{"compound": "EuMgNa2Sb2", "space_group": "Pmc2_1", "method": "r2SCAN+rVV10", "hole mass (along c) [m_e]": 1.9, "hole mass (along a) [m_e]": 3.0, "hole mass (along b) [m_e]": 28}
{"compound": "F4SnZn", "space_group": "C2/c", "method": "r²SCAN", "hole mass (at 7° from the normal to the bc plane) [m_e]": 1.8, "hole mass (along b) [m_e]": 2.2, "hole mass (at 7° from c) [m_e]": 12}